Calculated properties

bare Mo(110) surface, MoO2Br2 adsorbed on a full inhibitor layer of aniline (bound by aniline → C6H6N* + ½ H2; 2.6 per nm²), 1.54 nm² surface unit cell by r2SCAN+rVV10 (remark: the adsorbed precursor has a lower state, perhaps behind a barrier; the inhibitors move aside, over an unknown barrier) → nearest-neighbour distance from the molecule's Mo to inhibitor N 2.16 Å, shortest adsorbate–surface O–Mo distance (O of the adsorbate, Mo of the surface) 1.90 Å, height of the precursor Mo atom above the topmost heavy atom of the undisturbed layer 1.4 Å, Bader charge of the adsorbate -0.78 e
a-SiO$_{2}$ slab with 4.1 surface OH per nm², MoO2Br2 adsorbed on a full inhibitor layer of bis(dimethylamino)dimethylsilane (bound by SiMe2(NMe2)2 + H* → SiC4H12N* + C2H7N; 2.1 per nm²), less one molecule per cell,, 1.45 nm² surface unit cell by r2SCAN+rVV10 (remark: one patch of a glass that a learned potential made; the reference layer relaxed to a lower form; the slab has a lower form) → nearest-neighbour distance from the molecule's Mo to inhibitor N 2.37 Å, height of the precursor Mo atom above the topmost heavy atom of the undisturbed layer 0.7 Å, Bader charge of the adsorbate -0.21 e